1. SnAl3La4 (Pmm2, No. 25): r²SCAN average Bader charge of La 1.23 e, average Bader charge of Al -1.00 e, average Bader charge of Sn -1.91 e
2. Gd2Co7-type Ni7Y2: r²SCAN average Bader charge of Y 1.62 e, average Bader charge of Ni -0.46 e
3. C18H22N2O10 (P-1, No. 2): r²SCAN+rVV10 energy above hull (E_hull) 150 meV/atom, E_coh 4.89 eV/atom, ρ 1.60 g/cm³
4. Ti2MnMg2S6 (C2/m, No. 12): r²SCAN nearest-neighbour bond length d(Ti–S) 2.46 Å, nearest-neighbour bond length d(Mn–S) 2.53 Å, nearest-neighbour bond length d(Mg–S) 2.55 Å
5. La2Rh2Sn (Immm): r²SCAN enthalpy of formation -0.85 eV/atom
6. Ga2ZrCl6 (P21/c): r²SCAN+rVV10 number of electrons in occupied 4s states per Ga atom 2.0, Ga 4s-band center vs. VBM (occupied states) -2.32 eV, number of electrons in occupied 4p states per Ga atom 0.8, number of electrons in occupied 4d states per Zr atom 2.4, number of electrons in occupied 3p states per Cl atom 5.4, Cl 3p-band center vs. VBM (occupied states) -2.49 eV
7. AlGeTe3 (Cmc2_1, No. 36): r²SCAN+rVV10 nearest-neighbour bond length d(Al–Te) 2.61 Å, nearest-neighbour bond length d(Ge–Te) 2.83 Å
8. BiTlLi4O6 (C2, No. 5): r²SCAN CBM effective mass 0.43 m_0